* Ge1 O6 Si1 Sn1 [P1]: DFT-r2SCAN (remark: doubtful) direction-averaged hole mass mh (harmonic mean) 3.852 m_0
* beta-GaS [P6₃/mmc], free-standing 2D crystal, 3 layers: PBE+D3(BJ) nearest-neighbor distance averaged over all atoms 2.341 Å, thickness between the outermost atoms 20.06 Å, mean interlayer spacing ⟨d⟩ 7.710 Å
* C1 Se1 Te1 Ti2 [Cmcm]: PET-MAD-S 1.6 (machine-learned potential) (remark: doubtful: it includes the strain energy of another functional's geometry) formation energy -0.7 eV per atom
* Ge7Si5 [C2], Ga substituting for Si (next to 2 Ge and 2 Si), 10% Ga: DFT-PBEsol (remark: doubtful: the k-points may have missed a band edge, or a crossing of bands) computed largest spacing between adjacent energy levels near the Fermi level 0.398 eV
* face-centered cubic Th: DFT-r2SCAN cell length a 5.035 Å, theoretical density 12.07 g/cm³, nearest-neighbor distance averaged over all atoms 3.561 Å, average distance from Th to its 12 nearest neighbors 3.561 Å; vs experimental value: a = 5.07 Å (fcc), density 11.7 g/cm³ (fcc (α))
* MnP-type NiSi(1 0 0) surface [Pnma], 5.1 Å film: RPBE specific surface energy 2.0 J/m²
* Pb2 S3 Sn1(0 0 1) surface [Immm], 12.4 Å film: DFT-r2SCAN computed Eg^dir 0.858 eV
* cubic Laves phase YIr₂, neutral yttrium monovacancy (V(Y)), 24-atom cell: DFT-PBEsol (remark: doubtful: the average over energy may be far from the value at the Fermi level itself, and can even change the other way) DOS within ~0.4 eV of EF 0.765 states/eV per atom
* Ge1 O8 Zr3 [I-42m], neutral zirconium monovacancy (V(Zr)) (4-fold site), 24-atom cell: revPBE total magnetic moment per cell 4 μ_B, maximum spin magnetic moment on a single atom 0.688 μ_B
* Nb1 S4 Ta1 [Cm], free-standing 2D crystal, 2 layers: PBE+D3(BJ) cleaving energy 0.6 J/m²
* chalcopyrite LiInTe₂(1 1 0) surface, 9.2 Å film: DFT-PBE ionization potential 5.6 eV
* RuCoPtNi [P4mm], (110) surface, 3.7 Å film: DFT-r2SCAN DOS within ~0.2 eV of EF 1.230 states/eV per atom, spin polarization near EF -12.99 %, maximum spin magnetic moment on a single atom 2.103 μ_B
* PdNiSn2 [Pmn21], (100) surface, 7.7 Å film: DFT-PBEsol nearest-neighbor distance averaged over all atoms 2.555 Å, geometric slab thickness excluding atomic radii 5.938 Å, shortest nearest-neighbor distance 2.491 Å
* rutile HfO2 [P42/mnm], (001) surface, 6.4 Å film: DFT-PBEsol (remark: doubtful: it includes the strain energy of another functional's geometry) specific surface energy 1.9 J/m²
* As2 Ga3 P1(0 1 0) surface [Imm2], 11.8 Å film: PBE+D3 specific surface energy 0.8 J/m²
* In1 Te1(1 0 0) surface [C2/m], 11.5 Å film: PW91 (remark: doubtful: it includes the strain energy of another functional's geometry) specific surface energy 0.3 J/m²
* C1 Hf2 N2 Nb1 [P3m1], neutral carbon monovacancy (V(C)), 24-atom cell, from the pure elements: optB88-vdW (remark: doubtful: it includes the strain energy of another functional's geometry) E_f 1.9 eV
* Cr1 Si1 Te3, neutral antisite chromium on the silicon sublattice (Cr(Si)) in a sheet, 30-atom cell: DFT-PBE (remark: doubtful) CBM depth below vacuum 4.9 eV
* N4 Si2 Zr1 [Imma]: HSE06@PBE computed energy gap 1.6 eV
* Ca1 Mg1 O4(0 0 1) surface [P2₁/c], 7.8 Å film: DFT-PBE computed energy gap 3.1 eV
* Al1 Ga4 Sb5(11-20) surface [R3m], 8.7 Å film: DFT-PBE CBM depth below vacuum 4.0 eV
* Cu1 Ga1 Se1 Te1 [Cc]: RPBE (remark: doubtful: it includes the strain energy of another functional's geometry) formation energy -0.3 eV per atom
* C15 ZrV₂, substitutional scandium impurity at the zirconium site (Sc(Zr)), 1 in 8: DFT-r2SCAN energy of substitution 0.6 eV
* N2 Si1 Zn1 [R3m]: DFT-PBE (remark: doubtful) static relative permittivity 11